Formula & Space group & Case & Theory & Remark & Result \\
\hline
PtNiGeSi & Pmn21 & - & DFT-r2SCAN & - & density of states within about 0.2 eV of the Fermi level 0.262 states/eV per atom \\
MoFeGe & P$\bar{6}$2m, No. 189 & - & DFT-r2SCAN & not the ground state & density of states within about 0.2 eV of the Fermi level 0.652 states/eV per atom; spin polarisation near the Fermi level -25.52 %; largest spin moment on one atom 2.353 μB \\
SiSI$_{2}$ & C2/m, No. 12 & - & DFT-PBE & - & density of states within about 0.2 eV of the Fermi level 0.449 states/eV per atom \\
CoPtNi & Imm2, No. 44 & -2% biaxial strain in the (001) plane & DFT (LDA) & - & density of states within about 0.2 eV of the Fermi level 1.012 states/eV per atom; mean Fermi velocity 3.075 10⁵ m/s; spin polarisation near the Fermi level -59.49 %; largest spin moment on one atom 1.769 μB \\